{"compound": "Ag2O4Ru", "space_group": "Pnma, #62", "method": "DFT-r2SCAN", "m_e* [m₀]": 2.90}
{"compound": "La4MgO12Ti3", "space_group": "P-1, #2", "method": "r²SCAN+U", "m_e* [m₀]": 4.90}
{"compound": "Tb2Si2O7", "space_group": "P-1", "method": "DFT-r2SCAN", "m_e* [m₀]": 0.59}
{"compound": "Ac2AsH2I", "space_group": "P-3m1, #164", "method": "DFT-r2SCAN", "m_e* [m₀]": 0.48}
{"compound": "O8P2PbV", "space_group": "C2/m, #12", "method": "r²SCAN+U", "m_e* [m₀]": 6.20}
{"compound": "CuS2SeSnY", "space_group": "Cmcm, #63", "method": "DFT-r2SCAN", "m_e* [m₀]": 0.57}
{"compound": "AsCsH2O3S", "space_group": "Cm, #8", "method": "DFT-r2SCAN", "m_e* [m₀]": 0.60}
{"compound": "B5NdO10Zn", "space_group": "P21/c, #14", "method": "DFT-r2SCAN", "m_e* [m₀]": 0.79}
{"compound": "KEr(SO4)2 (potassium erbium double sulfate)", "space_group": "P21/c, #14", "method": "DFT-r2SCAN", "m_e* [m₀]": 3.40}
{"compound": "O5Ra3Ti", "space_group": "I4/mcm, #140", "method": "DFT-r2SCAN", "m_e* [m₀]": 1.20}
{"compound": "F5O2V3", "space_group": "Immm, #71", "method": "r²SCAN+U", "m_e* [m₀]": 1.70}
{"compound": "AuIn2O8Pu", "space_group": "C2/m, #12", "method": "DFT-r2SCAN", "m_e* [m₀]": 3.20}